Computed values

| formula | symmetry | system | lab value | theory | remark | result |
|---|---|---|---|---|---|---|
| anatase-type tin dioxide | - | +1% uniaxial strain along [001] | unstrained SnO2 (P42/mnm): density 7 g/cm³ (288 to 298 K) | DFT (LDA) | - | lattice parameter along the a axis 3.966 angstrom; unit-cell parameter c 10.31 angstrom; calculated density 6.171 g/cm^3; average nearest-neighbor distance 2.044 angstrom; minimum first-shell distance around O 2.044 angstrom; distance from O to its farthest first-shell neighbor 2.081 angstrom |
| PtS2 | - | sheet | - | DFT-PBEsol | - | calculated energy gap 1.71 eV |
| rock salt zirconium nitride | - | - | - | DFT-PBE | doubtful | electronic density of states at the Fermi level N(E_F) 0.346 states/eV per atom; mean magnitude of the group velocity on the Fermi surface 9.983 10⁵ m/s |
| ZnCd2S3 | P3m1 | - | - | DFT-PBE | - | atomic volume 24.1 Å³/atom |
| ordered In0.5Al0.5As | P-3m1 | - | - | MACE-MPA-0 (machine-learned potential) | - | softest optical mode frequency at q = 0 (negative if unstable) 76.61 cm-1 |
| Ti2PbBaO6 | I4mm | - | - | LDA+U | - | calculated direct gap E_g,dir 2.297 eV |
| A15 triniobium aluminide | Pm-3n | - | - | AM05 | - | near-Fermi-level density of states (DOS, window half-width ≈ 0.2 eV) 1.470 states/eV per atom |
| Cu5FBr4 | I4/mmm | at 6 GPa | - | DFT (r2SCAN) | - | lattice parameter along the a axis 8.293 angstrom; calculated density 6.342 g/cm^3; average nearest-neighbor distance 2.306 angstrom; distance from Br to its farthest first-shell neighbor 2.608 angstrom; volumetric strain -8.962 % |
| Fe4STe3 | Pmm2 | +2% biaxial strain in the (100) plane | - | BLYP | doubtful: it relaxed to a cell whose proportions differ from the given one's by over 8% | near-Fermi-level density of states (DOS, window half-width ≈ 0.2 eV) 0.875 states/eV per atom; spin polarization near E_F 9.17 %; largest on-site spin moment 2.703 μB; strain energy per atom 13.15 meV/atom; mean biaxial stress (tension positive) 1.303 GPa |
| In2GaAlSbAs3 | Pmm2 | -1% uniaxial strain along [010] | - | DFT-PBEsol | - | distance from Sb to its farthest first-shell neighbor 2.759 angstrom; average transverse strain 0.269 % |
| V2TaNbO8 | Pmmm | - | - | MACE-MPA-0 (machine-learned potential) | without LO-TO splitting | ω_max(Γ) 729 cm-1 |
| manganese selenide | P63/mmc | - | MnSe (NaCl type, Fm-3m): band gap 2.5 eV | DFT-PBE | doubtful: so small a gap may close between the k-points | calculated energy gap 0.02 eV |
| Na2MnCl4 | Pbam | no spin | - | PBEsol+U | doubtful: it includes the strain energy of another functional's geometry | energy relative to the FM-initialized state 4418 meV per Mn atom |
| Ni2CoSO6 | R3 | - | - | SevenNet-l3i5 (machine-learned potential) | - | Voigt–Reuss–Hill shear modulus 44.03 GPa; Young's modulus E in the Hill approximation 116.6 GPa; elastic stiffness coefficient c11 211.5 GPa; elastic stiffness coefficient c12 96.04 GPa; elastic stiffness coefficient c13 44.35 GPa; elastic stiffness coefficient c33 206.9 GPa |
| SnIn | Pm-3m | - | - | revTPSS | - | atomic volume 26.0 Å³/atom |
| α-tin | - | - | - | PBE+D3(BJ) | doubtful | near-Fermi-level density of states (DOS, window half-width ≈ 0.2 eV) 0.061 states/eV per atom |